Relaxed structures from a DFT study of interstitial V at the perfect 60° dislocation in Si (Fd-3m)

They can include metastable forms and reference structures, such as a clean host or a free molecule. Learned potentials proposed many of the starting structures, and made any amorphous part.

The defect in the dipole's cell (Si576V, charge +1, net moment 4 μB), relaxed in r2SCAN:
577
Lattice="18.2425 -18.9558 -1.0481 21.6862 18.9558 0.6063 0 0 15.3992" pbc="T T T"
Si 23.819 -0.407 -0.184
Si 25.961 0.432 -0.194
Si 17.628 -2.76 -0.06
Si 19.826 -16.2 0.008
Si 22.11 -15.399 0.021
Si 15.478 -3.596 0.007
Si 22.105 -3.561 -0.032
Si 24.314 -2.744 -0.012
Si 15.49 -15.434 0.063
Si 15.646 -13.084 0.133
Si 22.277 -13.032 0.071
Si 24.549 -12.269 0.112
Si 17.85 -12.248 0.088
Si 17.893 -9.89 0.106
Si 24.595 -9.875 0.109
Si 20.104 -9.084 0.082
Si 13.502 -6.827 0.145
Si 20.05 -6.721 0.051
Si 26.842 -6.652 0.123
Si 15.645 -5.948 0.087
Si 22.262 -5.926 0.05
Si 29.094 -3.31 0.142
Si 11.298 -3.178 0.143
Si 13.552 -9.144 0.173
Si 26.85 -9.076 0.168
Si 29.095 -5.765 0.188
Si 11.346 -9.86 0.344
Si 31.537 -2.641 0.349
Si 10.891 -0.93 0.33
Si 32.246 -0.336 0.436
Si 9.129 -6.139 0.483
Si 38.797 -0.427 0.509
Si 34.518 0.391 0.513
Si 6.911 -6.768 0.605
Si 9.142 -3.853 0.588
Si 34.958 2.726 0.726
Si 4.985 -2.742 0.756
Si 30.787 3.834 0.879
Si 33.124 6.791 0.875
Si 5.433 -0.407 0.968
Si 7.708 0.312 1.038
Si 1.145 0.415 0.972
Si 30.929 6.167 1.021
Si 29.094 0.781 1.14
Si 8.4 2.621 1.133
Si 28.595 9.882 1.142
V 28.638 5.373 1.227
Si 28.6 2.98 1.303
Si 10.841 3.289 1.342
Si 10.841 5.742 1.296
Si 26.403 6.842 1.335
Si 13.085 9.058 1.315
Si 26.399 9.158 1.301
Si 24.295 13.074 1.347
Si 17.672 5.911 1.431
Si 24.279 5.926 1.401
Si 13.092 6.633 1.36
Si 19.882 6.711 1.43
Si 19.83 9.073 1.399
Si 15.34 9.859 1.373
Si 22.039 9.883 1.374
Si 22.09 12.242 1.393
Si 15.388 12.253 1.37
Si 17.66 13.018 1.411
Si 24.452 15.425 1.417
Si 15.62 2.724 1.495
Si 22.297 2.744 1.538
Si 17.828 3.546 1.513
Si 24.445 3.58 1.471
Si 17.83 15.385 1.46
Si 20.113 16.188 1.473
Si 13.975 -0.457 1.674
Si 20.538 -0.414 1.727
Si 16.114 0.388 1.663
Si 22.716 0.405 1.734
Si 27.166 -0.32 1.757
Si 18.762 -15.397 1.945
Si 18.757 -3.567 1.881
Si 25.539 -3.506 1.946
Si 14.378 -2.806 1.927
Si 20.942 -2.76 1.871
Si 16.527 -16.24 1.968
Si 18.935 -13.038 2.002
Si 21.172 -12.236 1.997
Si 21.221 -9.869 2.007
Si 16.8 -9.096 2.037
Si 23.459 -9.081 2.024
Si 16.739 -6.743 2.013
Si 23.419 -6.702 1.987
Si 18.924 -5.927 1.968
Si 25.654 -5.889 2.025
Si 12.364 -3.903 2.047
Si 27.782 -2.629 2.008
Si 14.593 -12.261 2.07
Si 14.615 -9.924 2.097
Si 27.974 -9.923 2.112
Si 30.229 -6.624 2.137
Si 12.44 -6.185 2.124
Si 32.517 -5.885 2.243
Si 10.246 -9.152 2.313
Si 32.641 -3.499 2.281
Si 34.987 -2.767 2.346
Si 31.209 0.695 2.276
Si 10.233 -6.852 2.369
Si 35.51 -0.438 2.436
Si 8.123 -2.949 2.548
Si 37.775 0.379 2.453
Si 5.86 -5.956 2.555
Si 5.935 -3.63 2.649
Si 33.954 3.607 2.661
Si 10.845 -0.897 2.776
Si 31.74 2.936 2.757
Si 34.076 5.933 2.797
Si 2.188 -0.395 2.897
Si 4.476 0.409 2.937
Si 8.567 -0.667 2.959
Si 4.955 2.745 2.994
Si 29.753 6.881 3.033
Si 29.697 9.175 3.044
Si 7.3 3.466 3.06
Si 7.421 5.857 3.094
Si 9.709 6.598 3.198
Si 11.961 9.899 3.221
Si 25.298 9.942 3.223
Si 12.148 2.624 3.322
Si 27.646 3.731 3.347
Si 14.284 5.875 3.305
Si 27.528 6.099 3.322
Si 16.518 6.69 3.344
Si 23.177 6.734 3.32
Si 16.478 9.07 3.308
Si 23.128 9.087 3.292
Si 18.716 9.859 3.324
Si 18.769 12.227 3.333
Si 25.34 12.27 3.256
Si 21.008 13.031 3.33
Si 25.553 2.808 3.404
Si 14.395 3.493 3.384
Si 21.17 3.558 3.445
Si 20.996 5.915 3.361
Si 21.185 15.391 3.388
Si 23.427 16.224 3.37
Si 12.69 0.305 3.502
Si 18.988 2.746 3.46
Si 17.221 -0.424 3.63
Si 19.385 0.4 3.623
Si 23.931 -0.383 3.681
Si 26.105 0.497 3.69
Si 22.112 -3.549 3.817
Si 17.636 -2.766 3.796
Si 24.33 -2.734 3.841
Si 19.826 -16.196 3.859
Si 15.468 -15.433 3.897
Si 22.107 -15.392 3.871
Si 22.275 -13.027 3.92
Si 17.849 -12.25 3.936
Si 20.105 -9.082 3.93
Si 20.053 -6.716 3.898
Si 15.643 -5.955 3.943
Si 22.267 -5.918 3.898
Si 15.489 -3.601 3.853
Si 11.22 -2.997 3.858
Si 15.64 -13.08 3.976
Si 24.547 -12.265 3.959
Si 17.893 -9.889 3.955
Si 24.594 -9.874 3.957
Si 26.849 -9.078 4.017
Si 26.84 -6.653 3.972
Si 29.091 -5.769 4.034
Si 29.082 -3.32 3.987
Si 13.549 -9.18 4.055
Si 13.515 -6.87 4.051
Si 11.342 -9.9 4.203
Si 31.507 -2.651 4.189
Si 32.083 -0.32 4.221
Si 9.137 -6.091 4.322
Si 34.419 0.402 4.326
Si 9.134 -3.793 4.414
Si 38.808 -0.433 4.365
Si 6.92 -6.742 4.451
Si 5.011 -2.743 4.623
Si 34.923 2.73 4.557
Si 33.025 6.748 4.745
Si 1.133 0.421 4.816
Si 30.808 3.779 4.77
Si 5.534 -0.419 4.859
Si 30.817 6.071 4.897
Si 7.878 0.291 4.976
Si 8.433 2.627 4.994
Si 28.597 9.907 4.999
Si 26.389 9.194 5.126
Si 10.856 3.297 5.2
Si 10.847 5.746 5.151
Si 24.264 5.937 5.243
Si 13.096 6.634 5.211
Si 26.377 6.884 5.184
Si 13.087 9.059 5.166
Si 15.341 9.858 5.225
Si 22.041 9.881 5.226
Si 15.39 12.249 5.223
Si 22.092 12.241 5.245
Si 24.302 13.069 5.208
Si 15.61 2.724 5.342
Si 28.723 2.986 5.305
Si 24.445 3.587 5.327
Si 17.669 5.907 5.283
Si 19.88 6.708 5.284
Si 19.83 9.072 5.251
Si 17.662 13.013 5.262
Si 17.833 15.378 5.312
Si 24.468 15.423 5.28
Si 20.113 16.184 5.322
Si 22.297 2.751 5.38
Si 17.824 3.54 5.365
Si 13.843 -0.503 5.497
Si 16.01 0.376 5.498
Si 20.551 -0.414 5.556
Si 22.715 0.41 5.55
Si 18.762 -3.57 5.734
Si 20.945 -2.76 5.721
Si 27.249 -0.326 5.681
Si 16.509 -16.235 5.808
Si 18.752 -15.401 5.792
Si 21.169 -12.238 5.848
Si 23.417 -6.704 5.838
Si 18.932 -5.928 5.819
Si 12.292 -3.736 5.811
Si 25.542 -3.509 5.799
Si 14.379 -2.811 5.764
Si 18.93 -13.041 5.853
Si 14.602 -12.275 5.925
Si 21.219 -9.87 5.857
Si 16.805 -9.094 5.888
Si 23.457 -9.084 5.874
Si 16.749 -6.74 5.863
Si 12.389 -6.061 5.94
Si 25.652 -5.892 5.877
Si 27.79 -2.644 5.863
Si 14.634 -9.949 5.957
Si 27.974 -9.919 5.962
Si 30.228 -6.618 5.987
Si 10.243 -9.14 6.15
Si 32.516 -5.876 6.089
Si 32.64 -3.486 6.124
Si 10.222 -6.838 6.208
Si 34.984 -2.76 6.188
Si 35.471 -0.425 6.25
Si 31.375 0.65 6.224
Si 37.755 0.384 6.285
Si 5.878 -5.95 6.413
Si 8.184 -2.948 6.423
Si 29.096 0.877 6.395
Si 5.979 -3.62 6.515
Si 34.007 3.62 6.533
Si 31.821 2.932 6.634
Si 34.083 5.947 6.636
Si 2.168 -0.391 6.727
Si 4.437 0.42 6.747
Si 4.953 2.75 6.836
Si 29.709 6.855 6.833
Si 8.768 -0.723 6.917
Si 7.3 3.481 6.901
Si 7.42 5.867 6.939
Si 29.705 9.155 6.883
Si 9.709 6.604 7.047
Si 27.566 3.886 7.114
Si 27.509 6.168 7.066
Si 23.135 9.088 7.144
Si 11.962 9.903 7.072
Si 25.316 9.921 7.089
Si 25.358 12.258 7.114
Si 12.151 2.592 7.181
Si 25.556 2.788 7.25
Si 14.392 3.482 7.238
Si 14.28 5.867 7.158
Si 21.004 5.914 7.214
Si 16.514 6.686 7.195
Si 23.184 6.735 7.177
Si 16.476 9.065 7.158
Si 18.713 9.857 7.175
Si 18.766 12.224 7.185
Si 21.003 13.028 7.179
Si 21.178 15.387 7.236
Si 23.413 16.228 7.212
Si 18.994 2.746 7.31
Si 21.178 3.555 7.297
Si 17.221 -0.419 7.446
Si 12.753 0.278 7.426
Si 23.821 -0.405 7.517
Si 19.398 0.399 7.453
Si 25.96 0.439 7.505
Si 17.628 -2.761 7.639
Si 19.824 -16.199 7.707
Si 22.108 -15.399 7.721
Si 22.262 -5.925 7.75
Si 15.478 -3.596 7.707
Si 22.106 -3.56 7.667
Si 24.315 -2.741 7.687
Si 15.489 -15.434 7.763
Si 15.641 -13.083 7.835
Si 22.277 -13.032 7.77
Si 24.55 -12.269 7.811
Si 17.847 -12.249 7.788
Si 17.893 -9.89 7.806
Si 24.595 -9.875 7.808
Si 20.103 -9.084 7.782
Si 13.502 -6.831 7.845
Si 20.05 -6.721 7.751
Si 26.843 -6.651 7.823
Si 15.643 -5.949 7.787
Si 29.097 -3.309 7.842
Si 11.298 -3.178 7.843
Si 13.544 -9.149 7.874
Si 26.851 -9.076 7.868
Si 29.095 -5.763 7.887
Si 11.345 -9.88 8.044
Si 31.536 -2.639 8.048
Si 10.892 -0.93 8.031
Si 32.234 -0.332 8.144
Si 9.127 -6.139 8.183
Si 38.798 -0.427 8.21
Si 34.508 0.394 8.214
Si 6.912 -6.779 8.306
Si 9.142 -3.854 8.288
Si 34.958 2.728 8.425
Si 4.986 -2.743 8.458
Si 30.795 3.843 8.586
Si 33.03 6.771 8.581
Si 5.433 -0.408 8.669
Si 7.708 0.312 8.738
Si 1.145 0.414 8.672
Si 30.817 6.127 8.714
Si 29.048 0.909 8.843
Si 8.4 2.62 8.833
Si 28.596 9.871 8.843
Si 28.641 3.158 9.017
Si 10.841 3.289 9.042
Si 10.841 5.742 8.996
Si 26.425 6.826 9.027
Si 13.086 9.057 9.015
Si 26.396 9.143 9.003
Si 24.295 13.076 9.046
Si 17.671 5.91 9.133
Si 24.289 5.934 9.095
Si 13.093 6.632 9.06
Si 19.88 6.71 9.131
Si 19.831 9.073 9.099
Si 15.34 9.859 9.073
Si 22.04 9.882 9.074
Si 22.09 12.241 9.093
Si 15.388 12.253 9.071
Si 17.661 13.018 9.111
Si 24.452 15.426 9.116
Si 15.621 2.724 9.195
Si 22.305 2.745 9.237
Si 17.829 3.546 9.213
Si 24.453 3.582 9.169
Si 17.829 15.385 9.16
Si 20.113 16.188 9.173
Si 13.975 -0.458 9.374
Si 20.538 -0.415 9.426
Si 16.114 0.387 9.362
Si 22.714 0.404 9.433
Si 27.186 -0.297 9.45
Si 18.761 -15.398 9.645
Si 18.756 -3.568 9.581
Si 25.544 -3.5 9.644
Si 14.377 -2.808 9.627
Si 20.941 -2.761 9.57
Si 16.525 -16.24 9.667
Si 18.936 -13.039 9.7
Si 21.173 -12.236 9.696
Si 21.222 -9.869 9.706
Si 16.798 -9.097 9.736
Si 23.46 -9.08 9.723
Si 16.739 -6.744 9.712
Si 23.421 -6.7 9.686
Si 18.923 -5.928 9.668
Si 25.655 -5.885 9.724
Si 12.364 -3.906 9.747
Si 27.785 -2.611 9.701
Si 14.579 -12.262 9.769
Si 14.615 -9.926 9.795
Si 27.974 -9.922 9.811
Si 30.229 -6.623 9.836
Si 12.437 -6.188 9.823
Si 32.517 -5.883 9.943
Si 10.239 -9.16 10.005
Si 32.639 -3.497 9.981
Si 34.985 -2.765 10.046
Si 31.17 0.703 9.962
Si 10.231 -6.86 10.067
Si 35.505 -0.436 10.134
Si 8.123 -2.949 10.248
Si 37.772 0.38 10.153
Si 5.863 -5.962 10.255
Si 5.937 -3.634 10.35
Si 31.764 2.926 10.44
Si 33.965 3.611 10.366
Si 10.845 -0.898 10.476
Si 34.058 5.94 10.476
Si 2.189 -0.395 10.597
Si 4.476 0.41 10.636
Si 8.567 -0.667 10.659
Si 4.954 2.746 10.693
Si 29.72 6.833 10.689
Si 29.701 9.135 10.738
Si 7.299 3.467 10.759
Si 7.421 5.857 10.793
Si 27.557 6.042 10.913
Si 9.709 6.598 10.898
Si 11.961 9.9 10.921
Si 25.299 9.948 10.915
Si 12.148 2.623 11.022
Si 27.636 3.72 11.044
Si 14.284 5.875 11.006
Si 16.518 6.69 11.045
Si 23.179 6.733 11.013
Si 16.478 9.07 11.008
Si 23.13 9.087 10.992
Si 18.716 9.859 11.024
Si 18.769 12.227 11.033
Si 25.34 12.273 10.956
Si 21.007 13.031 11.029
Si 25.552 2.792 11.109
Si 14.395 3.492 11.084
Si 21.173 3.557 11.143
Si 20.999 5.915 11.061
Si 21.185 15.391 11.087
Si 23.427 16.224 11.07
Si 12.69 0.305 11.202
Si 18.991 2.746 11.16
Si 17.221 -0.425 11.33
Si 19.385 0.399 11.322
Si 23.924 -0.394 11.38
Si 26.091 0.485 11.378
Si 22.109 -3.555 11.516
Si 17.635 -2.767 11.496
Si 24.325 -2.741 11.538
Si 19.826 -16.196 11.559
Si 15.471 -15.433 11.601
Si 22.107 -15.391 11.57
Si 22.275 -13.027 11.619
Si 17.851 -12.249 11.632
Si 20.105 -9.083 11.629
Si 20.052 -6.719 11.597
Si 15.641 -5.957 11.642
Si 22.265 -5.922 11.597
Si 15.488 -3.602 11.552
Si 11.22 -2.999 11.557
Si 15.644 -13.08 11.666
Si 24.548 -12.265 11.658
Si 17.893 -9.889 11.653
Si 24.594 -9.873 11.657
Si 26.849 -9.077 11.716
Si 13.512 -6.873 11.749
Si 26.839 -6.652 11.671
Si 29.089 -5.766 11.732
Si 29.081 -3.316 11.681
Si 13.546 -9.184 11.753
Si 11.339 -9.907 11.896
Si 31.503 -2.645 11.888
Si 32.065 -0.31 11.903
Si 9.137 -6.095 12.019
Si 34.408 0.404 12.022
Si 9.134 -3.796 12.113
Si 38.809 -0.433 12.063
Si 6.924 -6.754 12.15
Si 5.011 -2.743 12.321
Si 34.928 2.728 12.259
Si 30.809 3.768 12.443
Si 33.012 6.741 12.438
Si 1.133 0.42 12.516
Si 5.534 -0.419 12.558
Si 30.8 6.06 12.575
Si 7.878 0.291 12.676
Si 8.433 2.627 12.693
Si 26.385 6.89 12.749
Si 28.603 9.89 12.687
Si 26.389 9.198 12.821
Si 10.856 3.297 12.9
Si 10.846 5.747 12.85
Si 24.275 5.939 12.937
Si 13.096 6.634 12.911
Si 13.087 9.059 12.866
Si 15.341 9.858 12.924
Si 22.042 9.882 12.924
Si 22.093 12.242 12.945
Si 15.39 12.25 12.923
Si 24.301 13.07 12.907
Si 15.609 2.723 13.042
Si 28.724 2.968 12.988
Si 24.443 3.588 13.02
Si 17.671 5.906 12.984
Si 19.884 6.707 12.983
Si 19.832 9.071 12.95
Si 17.662 13.014 12.961
Si 17.832 15.378 13.01
Si 24.468 15.424 12.98
Si 20.112 16.185 13.022
Si 22.296 2.751 13.082
Si 17.824 3.539 13.064
Si 13.842 -0.505 13.197
Si 16.009 0.375 13.198
Si 22.714 0.408 13.248
Si 20.55 -0.415 13.257
Si 18.761 -3.571 13.434
Si 20.944 -2.761 13.42
Si 27.24 -0.332 13.372
Si 16.513 -16.235 13.509
Si 18.754 -15.401 13.493
Si 21.17 -12.239 13.547
Si 23.417 -6.705 13.537
Si 18.932 -5.929 13.518
Si 12.289 -3.741 13.51
Si 25.539 -3.512 13.497
Si 14.377 -2.814 13.464
Si 18.93 -13.041 13.551
Si 14.617 -12.274 13.617
Si 21.219 -9.871 13.556
Si 16.807 -9.094 13.586
Si 23.457 -9.084 13.573
Si 16.749 -6.74 13.562
Si 12.385 -6.068 13.639
Si 25.652 -5.894 13.576
Si 27.787 -2.647 13.561
Si 14.635 -9.948 13.652
Si 27.974 -9.918 13.661
Si 30.227 -6.616 13.684
Si 10.236 -9.153 13.842
Si 32.515 -5.874 13.788
Si 32.639 -3.484 13.82
Si 10.216 -6.846 13.906
Si 34.983 -2.76 13.887
Si 35.469 -0.425 13.943
Si 31.379 0.65 13.921
Si 37.754 0.385 13.982
Si 5.878 -5.951 14.107
Si 8.184 -2.948 14.121
Si 29.096 0.864 14.081
Si 5.979 -3.621 14.212
Si 34.005 3.615 14.235
Si 31.811 2.939 14.315
Si 34.101 5.938 14.307
Si 2.168 -0.391 14.427
Si 4.436 0.421 14.446
Si 4.954 2.751 14.535
Si 29.704 6.836 14.532
Si 8.768 -0.724 14.616
Si 7.3 3.482 14.6
Si 7.42 5.868 14.638
Si 29.691 9.143 14.59
Si 27.418 6.197 14.675
Si 9.708 6.605 14.746
Si 27.544 3.867 14.771
Si 23.134 9.091 14.844
Si 11.961 9.905 14.77
Si 25.315 9.921 14.782
Si 25.358 12.259 14.813
Si 12.151 2.592 14.88
Si 14.391 3.482 14.937
Si 14.28 5.867 14.858
Si 21.011 5.915 14.914
Si 16.513 6.686 14.894
Si 23.194 6.74 14.87
Si 16.476 9.065 14.857
Si 18.713 9.857 14.873
Si 18.766 12.224 14.884
Si 21.003 13.028 14.878
Si 21.177 15.387 14.935
Si 23.412 16.228 14.912
Si 18.992 2.746 15.01
Si 25.535 2.776 14.955
Si 21.176 3.555 14.996
Si 17.221 -0.419 15.146
Si 12.752 0.278 15.125
Si 19.398 0.4 15.153
